Computed values

Crystal; System; Functional; Remark; TS energy vs. gas-phase reactant [eV]
reaction Ru(cod)(CO)3* → Ru(cyclo[CCH2CH2CHCHCH2CH2CH])(CO)3* + H* on Ru(0001); cod: 1,5-cyclooctadiene; rev-vdW-DF2; this method missed its lab check; -3.75